First-principles data

1. slab model of the orthorhombic Pca21 HfO2 (111) surface (free-standing, 5 cation layers), bulk P ∥ c, 1 × [substitutional N_O on the +P face, H⁺(ads) on the −P face] per 45 Å² cell: one-shot HSE06 on r2SCAN+rVV10 orbitals and geometries (remark: not checked against measurements; sensitive to the arrangement of H; the k-mesh can miss a band edge) EA (bulk band edge, positive polar face) 1.40 eV, electron affinity (EA) based on the bulk conduction band edge, on the face with negative polarisation charge 1.03 eV
2. slab model of the orthorhombic Pca21 Hf0.5Zr0.5O2 (110) surface (free-standing, 8 cation layers), polar axis along c, alternating Hf and Zr planes, 1 NH3 adsorbed per 37 Å² surface cell on each side: one-shot HSE06 on r2SCAN+rVV10 orbitals and geometries (remark: not checked against measurements; sensitive to the arrangement of H; the k-mesh can miss a band edge) electron affinity from the bulk CBM, averaged over both surfaces 1.12 eV
3. freestanding (101)-oriented monoclinic ZrO2 (P21/c) thin film with a thickness of 7 cation layers, clean surface: r2SCAN+rVV10 (remark: not checked against measurements; the k-mesh can miss a band edge) electron affinity from the bulk CBM, averaged over both surfaces 2.08 eV